DFT results

| formula | symmetry | case | method | slab thickness between the outermost nuclei [Å] | min. internuclear distance [Å] |
|---|---|---|---|---|---|
| (010) BaHOBr surface | #62 | 4.3-Å-thick slab | DFT (r2SCAN) | 3.720 | 0.962 |
| (100) TlHgCl surface | #129 | 4.4-Å-thick slab | DFT (r2SCAN) | 2.402 | 2.933 |
| (100) H2InPO5 surface | #2 | 10.4-Å-thick slab | hybrid DFT (HSE06) | 9.383 | 0.980 |
| (110) rock-salt RuH surface | - | 11.2-Å-thick slab | DFT (r2SCAN) | 9.858 | 1.894 |
| (101) CsHS surface | #87 | 6.0-Å-thick slab | hybrid DFT (HSE06) | 3.309 | 1.347 |
| (001) NaCl-type NaH surface | - | 11.9-Å-thick slab | DFT (r2SCAN) | 9.592 | 2.385 |
| (110) ThCs2H2S4 surface | #2 | 6.5-Å-thick slab | hybrid DFT (HSE06) | 7.114 | 1.346 |
| SrH4N2 | I41/amd | (001) surface, 5.5 Å film | hybrid DFT (HSE06) | 3.737 | 1.021 |